Computed values

Q: What does HSE06 ΔSCF on r2SCAN geometries give for a Ga atom (with a share of the trapped electrons; neighbours O at 1.88, 1.91 and 1.93 Å; nearest metal Zn at 2.51 Å; 1.46 Å from the defect) at an O vacancy (charge 0; the missing O was bonded to 1 In, 1 Ga and 1 Zn; nearest metals Ga at 1.5 Å, Zn at 1.7 Å, In at 2.3 Å, Zn at 3.0 Å and Zn at 3.2 Å) in amorphous InGaZnO$_4$ with a low mass density of 5.24 g cm⁻³ (remark: not checked against measurements; a learned potential made the glass; the structure isn't a minimum in HSE06)?
A: The gallium 2p core-level binding energy minus its mean value in the film without defects is -0.47 eV.